Crystal  Space group  Functional  Result
NiIrZn  I4mm  r2SCAN  DOS at the Fermi level (SOC included) 0.69 per eV per atom; spin-orbit-corrected cohesive energy E_coh 4.24 eV/atom
Li₂CdPb  Fm3̄m  r2SCAN  DOS at the Fermi level (SOC included) 0.24 per eV per atom
Sc₃HfP₄  Cmmm  r2SCAN  DOS at the Fermi level (SOC included) 0.20 per eV per atom; spin-orbit-corrected cohesive energy E_coh 5.60 eV/atom
Pt₂IrTe₆  C2/m  r2SCAN+rVV10  DOS at the Fermi level (SOC included) 0.26 per eV per atom
Hf₂Ni₃Ag  P4mm  r2SCAN  DOS at the Fermi level (SOC included) 0.38 per eV per atom
Sr2Pt3Al5  Ibam  r2SCAN  DOS at the Fermi level (SOC included) 0.39 per eV per atom
Li₅Hg₄Pb  P4/mmm  r2SCAN  DOS at the Fermi level (SOC included) 0.28 per eV per atom
MgPt7Bi2P2  I4/mmm  r2SCAN  DOS at the Fermi level (SOC included) 0.48 per eV per atom